bare β-Ga2O3(010), ligand transfer O* + SF4 → O-SF3* + F*, which hands F to a top Ga atom (originally bonded to 3 O), 1.37 nm² cell by ωB97M-V//r2SCAN+rVV10 (remark: not checked against measurements; the surface is metastable, as it has a lower form) → E(product) − E(separated reactants) -2.30 eV
amorphous SiO2 with 4.1 OH per nm², reaction O-H* + Ru(tmm)(CO)3 → O-Ru(CO)3(tmm·H)* (Ru(tmm)(CO)3 = tricarbonyl(trimethylenemethane)ruthenium) at a full inhibitor layer of pivalic acid (bound by tBuCOOH + OH* → C5H9O2* + H2O; 2.8 per nm²), less one molecule per cell,, 1.45 nm² cell by r2SCAN+rVV10 (remark: not checked against measurements; one patch of a glass that a learned potential made; the slab has a lower form) → reaction energy from the separated reactants to the adsorbed products -0.49 eV
reaction C2* → 2 C* on Si-terminated hexagonal MoSi2(10-11) by r2SCAN+rVV10//rev-vdW-DF2 (remark: not checked against measurements) → reaction energy with each species adsorbed separately -0.78 eV
Cu(100) with a terrace F density of 3.9 per nm², etch step *CuF + *F → CuF2(g) (the Cu is an adatom, and takes F from the terrace), surface area of 1.01 nm² per cell by rev-vdW-DF2//r2SCAN+rVV10 (remark: not checked against measurements) → reaction energy to the adsorbed products, before desorption -0.25 eV
clean GaN(11-20) surface, reaction Mg (adatom) + Ga (top layer) → Mg (top layer) + Ga (adatom) (an adatom's exchange into the top layer), A = 1.14 nm² per surface cell by rev-vdW-DF2//r2SCAN+rVV10 (remark: not checked against measurements) → reaction energy ΔE -0.80 eV
conversion of adsorbed CH<sub>2</sub>C(CH)CH<sub>2</sub> and adsorbed oxygen into adsorbed CH<sub>2</sub>C(C)CH<sub>2</sub> and adsorbed OH on Mo(111) by rev-vdW-DF2 (remark: not checked against measurements) → reaction energy with each species adsorbed separately 0.12 eV
loss of one H atom from adsorbed CHNH to the Al/Sc-terminated Al<sub>3</sub>Sc(111) surface, leaving CNH* and H* by rev-vdW-DF2 (remark: not checked against measurements) → reaction energy with each species adsorbed separately 0.62 eV
Si(100)-(2×1), with one H on each dimer atom, reaction Si-H* + SiHCl3 → Si-SiHCl2* + HCl, 1.18 nm² cell by r2SCAN+rVV10 (remark: not checked against measurements) → reaction energy from the separated reactants to the adsorbed products 0.45 eV, reaction energy from the separated reactants to the separated products 0.60 eV, by-product desorption energy 0.15 eV